GW (G0W0@PBE) gives indium phosphide (under uniaxial strain of +2.4% in the [111] direction) a computed smallest direct gap of 0.991 eV. In the lab, unstrained InP (sphalerite, F-43m) shows a band gap of 1.35 eV (at Γ).
PBEsol predicts that aluminum has a density of states within about 0.2 eV of the Fermi level of 0.391 states/eV per atom, a mean Fermi velocity of 14.93 10⁵ m/s, a shear modulus (Hill average) of 34.78 GPa, a Young's modulus (Hill average) of 91.59 GPa, an elastic constant C11 of 122.3 GPa and an elastic constant C12 of 63.61 GPa. Experiment gives Al (Fm-3m) a shear modulus of 24.5 GPa, a Young's modulus of 72 GPa (pure, soft), a C11 of 106.43 GPa (fcc, single crystal, 300 K, adiabatic) and a C12 of 61.9 GPa (fcc, single crystal, extrapolated to 0 K).